Crystal; Symmetry; System; experiment; Functional; Remark; Result
vacancy-ordered double perovskite Rb2TiCl6; Fm-3m; -; a = 9.94 Å (K2PtCl6 type (J1_1)), density 2.92 g/cm³ (298 K); DFT-PBEsol; -; "lattice constant a 9.869 Å; density 2.982 g/cm³; mean distance to the nearest neighbour 2.595 Å; shortest distance between two atoms 2.339 Å"
Pt₂ZrSe₆; P3̄m1; point defect P_{Se} (site 2 of 3), 1 in 24; -; r2SCAN+D3(BJ); -; "lattice constant a 3.741 Å; lattice constant c 16.45 Å; mean distance from the doped site to its 3 nearest neighbours 2.401 Å; change in volume per atom -1.490 %"
WMoS3Se; P3m1; N substituting for S (site 5 of 6), 1 in 18; -; PBE+D3(BJ); -; "lattice constant a 3.175 Å; lattice constant c 24.44 Å; mean distance from the doped site to its 3 nearest neighbours 2.022 Å; change in volume per atom -0.915 %"
alpha-SnO; P4/nmm; F substituting for O, 1 in 16; -; r2SCAN+D3(BJ); -; "lattice constant a 3.794 Å; lattice constant c 4.697 Å; mean distance from the doped site to its 4 nearest neighbours 2.369 Å; change in volume per atom -1.840 %"
Zn₃CdSe₂Te₂; Cmm2; -; -; DFT-PBE; -; "lattice constant a 8.580 Å; lattice constant b 8.620 Å; lattice constant c 6.060 Å; density 5.347 g/cm³; mean distance to the nearest neighbour 2.581 Å; mean distance from Zn to its 4 nearest neighbours 2.597 Å"
Ga₃In₃LuMg; P4̄m2; -; -; DFT-PBEsol; -; "lattice constant a 4.412 Å; lattice constant c 8.500 Å"
AlFe₂BiO₆; R3; -; -; DFT-PBE; -; "lattice constant a 5.255 Å; lattice constant c 14.14 Å"
ZnGaInO₄; R3m; point defect Hg_{Ga}, 1 in 4; -; DFT-PBEsol; -; "lattice constant a 3.376 Å; lattice constant c 25.80 Å; mean distance from the doped site to its 5 nearest neighbours 2.153 Å; change in volume per atom 3.573 %"
ordered AlAs₀.₅Sb₀.₅; R3m; point defect Ga_{Al} (next to 1 As and 3 Sb), 1 in 14; -; DFT-PBEsol; -; "lattice constant a 4.185 Å; lattice constant c 20.56 Å; mean distance from the doped site to its 4 nearest neighbours 2.563 Å; change in volume per atom -0.179 %"
Co₃O₄; I4₁/amd; point defect In_{Co} (4-fold site), 1 in 12; -; DFT-PBE; doubtful: the cells may be in different spin or electronic states, so their differences needn't come from the stated change; "lattice constant a 5.788 Å; lattice constant c 8.187 Å; mean distance from the doped site to its 4 nearest neighbours 2.060 Å; change in volume per atom 5.811 %"
chalcopyrite LiGaTe2; I-42d; Ge substituting for Ga, 1 in 10; -; DFT-r2SCAN; -; "lattice constant a 6.377 Å; lattice constant c 11.91 Å; mean distance from the doped site to its 4 nearest neighbours 2.746 Å; change in volume per atom 0.770 %"
VHf₃N₄; Cmmm; point defect C_{N} (next to 5 Hf and 1 V), 1 in 16; -; DFT-PBEsol; -; "lattice constant a 6.229 Å; lattice constant b 8.849 Å; lattice constant c 3.154 Å; mean distance from the doped site to its 6 nearest neighbours 2.190 Å; change in volume per atom 0.554 %"